Q: What does r2SCAN+D3(BJ) give for a (11-20) slab of RbSrCO3F (No. 187) (7.9 Å film)?
A: The specific surface energy is 0.61 J/m^2.

Task: estimate the r2SCAN meta-GGA result for a (010) slab of mohite (dicopper tin trisulfide) (5.8 Å film).
Answer: specific surface energy 0.50 J/m^2

Q: What does SevenNet-l3i5 (machine-learned potential) give for a (010) slab of Ti2CN (No. 12) (7.5 Å film)?
A: The specific surface energy is 2.92 J/m^2.

Q: What does EAM (force field) give for a (100) slab of AlPb (No. 12) (21.1 Å film)?
A: The specific surface energy is 0.50 J/m^2.

Task: estimate the RPBE result for the (11-20) surface of Zn2SSe (R3m) (7.8 Å film) (remark: doubtful: it includes the strain energy of another functional's geometry).
Answer: specific surface energy 0.19 J/m^2

Task: estimate the GGA-PBEsol result for a (010) slab of Hg2ZnSTe2 (No. 44) (6.6 Å film).
Answer: specific surface energy 0.26 J/m^2

Q: What does r2SCAN meta-GGA give for a (110) slab of molybdenum (13.4 Å film) (remark: doubtful: it includes the strain energy of another functional's geometry)?
A: The specific surface energy is 3.04 J/m^2.
In the lab, Mo (Im-3m) shows a mean surface energy of 1.96 J/m² (solid at melting point).

Q: What does GGA-PBE give for a (001) slab of GaAl2 (No. 139) (11.7 Å film)?
A: The specific surface energy is 0.92 J/m^2.

Q: What does DFT-LDA give for a (100) slab of MgPb (No. 12) (16.4 Å film) (remark: doubtful: it includes the strain energy of another functional's geometry)?
A: The specific surface energy is 0.47 J/m^2.

Q: What does PET-OMAD-S (machine-learned potential) give for a (11-20) slab of Ti3AlN4 (No. 156) (4.8 Å film)?
A: The specific surface energy is 1.80 J/m^2.

Q: What does SCAN give for a (110) slab of niobium (6.9 Å film) (remark: doubtful: it includes the strain energy of another functional's geometry)?
A: The specific surface energy is 2.16 J/m^2.
In experiments on Nb (Im-3m), the mean surface energy is 2.1 J/m² (high temperature, printed temperature unit doubtful).

Q: What does GGA-PBEsol give for a (10-10) slab of hexagonal close-packed nickel (8.5 Å film)?
A: The specific surface energy is 2.33 J/m^2.
Experiment gives Ni (Fm-3m) a mean surface energy of 1.86 J/m² (in ultra high vacuum or helium).

Q: What does GGA-PBEsol give for the (100) surface of monoclinic AlGaO3 (C2/m) (5.9 Å film)?
A: The specific surface energy is 0.52 J/m^2.

Q: What does PET-OMAD-S (machine-learned potential) give for a (11-20) slab of PtCuAl3 (No. 156) (8.5 Å film)?
A: The specific surface energy is 1.30 J/m^2.

Task: estimate the rSCAN result for a (111) slab of copper (6.3 Å film).
Answer: specific surface energy 1.59 J/m^2
Experiment gives Cu (Fm-3m) a mean surface energy of 1.65 J/m².

Task: estimate the GGA-PBE result for the (11-20) surface of γ-MoC (P-6m2) (5.8 Å film).
Answer: specific surface energy 3.33 J/m^2

Task: estimate the PET-OMat-S (machine-learned potential) result for a (11-20) slab of InGaAlSb3 (No. 156) (8.9 Å film).
Answer: specific surface energy 0.41 J/m^2

Task: estimate the AM05 result for a (010) slab of tantalum pentoxide (No. 65) (13.1 Å film).
Answer: specific surface energy 0.71 J/m^2

Task: estimate the RPBE result for a (001) slab of NaCl-type indium phosphide (8.2 Å film) (remark: doubtful: it includes the strain energy of another functional's geometry).
Answer: specific surface energy 0.25 J/m^2
Measurements on InP (F-43m) find a surface energy of 0.86 J/m² (single crystal, (110) face, indentation bend fracture).

Task: estimate the GGA-PBEsol result for a (010) slab of B31 nickel monosilicide (10.2 Å film) (remark: doubtful: it includes the strain energy of another functional's geometry).
Answer: specific surface energy 2.11 J/m^2

Task: estimate the GGA-PBEsol result for a (100) slab of PdNiSi2 (No. 31) (10.2 Å film).
Answer: specific surface energy 1.79 J/m^2

Q: What does PET-MAD-S 1.6 (machine-learned potential) give for the (110) surface of Cs2ScInF6 (Fm-3m) (13.4 Å film)?
A: The specific surface energy is 0.14 J/m^2.

Task: estimate the GGA-PBEsol result for a (11-20) slab of GaAl4P3Sb2 (No. 160) (4.1 Å film).
Answer: specific surface energy 0.55 J/m^2

Q: What does r2SCAN meta-GGA give for a (001) slab of α-cristobalite germanium dioxide (14.4 Å film)?
A: The specific surface energy is 1.68 J/m^2.

Q: What does r2SCAN meta-GGA give for a (110) slab of B2 TaW (9.2 Å film) (remark: doubtful: it includes the strain energy of another functional's geometry)?
A: The specific surface energy is 3.05 J/m^2.

Q: What does GGA-PBEsol give for a (111) slab of Cu3Ni (No. 221) (4.1 Å film)?
A: The specific surface energy is 1.82 J/m^2.

Task: estimate the GGA-PBE result for a (010) slab of orthorhombic palladium monogermanide (7.1 Å film) (remark: doubtful: it includes the strain energy of another functional's geometry).
Answer: specific surface energy 1.11 J/m^2

Q: What does MACE-MPA-0 (machine-learned potential) give for a (001) slab of α-LiFeO2-type lithium indium oxide (4.8 Å film)?
A: The specific surface energy is 0.76 J/m^2.

Task: estimate the DFT-LDA result for a (0001) slab of hcp germanium (No. 194) (7.5 Å film).
Answer: specific surface energy 0.70 J/m^2
When Ge (Fd-3m) is measured, the surface energy is 1.06 J/m² ({111} implied).

Task: estimate the revPBE result for the (010) surface of Na2LiN3O6 (Imm2) (5.1 Å film) (remark: doubtful: it includes the strain energy of another functional's geometry).
Answer: specific surface energy 0.18 J/m^2

Task: estimate the PBE+D3(BJ) result for a (100) slab of Ga2BAsSb2 (No. 44) (5.9 Å film) (remark: doubtful: it includes the strain energy of another functional's geometry).
Answer: specific surface energy 0.70 J/m^2

Task: estimate the DFT-LDA result for a (001) slab of NaTl-type NaIn (7.4 Å film) (remark: doubtful: it includes the strain energy of another functional's geometry).
Answer: specific surface energy 0.63 J/m^2